First-principles data

When interstitial H atom in the vicinity of the a-HfO₂/a-SiO₂ interface (within amorphous HfO₂, 4.0 Å off interface 2, attached to 1 O in charge state q = +1, to 3 Hf in charge state q = -1) is calculated with hybrid DFT (HSE06) (remark: one site in one model; the H stays a proton, with its electrons on the stack's own atoms; this method missed its lab check), the isotropic 177Hf hyperfine splitting constant of the atom bearing the most spin density, in the 0 charge state is 71.4 MHz.
We ran hybrid DFT (HSE06) on interstitial H atom in the vicinity of the a-HfO₂/a-Al₂O₃ interface (within amorphous Al₂O₃, 0.8 Å off interface 2, attached to 1 O in charge state q = +1, to 2 Hf in charge state q = -1) (remark: one site in one model; the H stays a proton, with its electrons on the stack's own atoms; a charge may be bound only by the small cell; this method missed its lab check) and found that its isotropic 177Hf hyperfine splitting constant of the atom bearing the most spin density, in the 0 charge state is 166.3 MHz.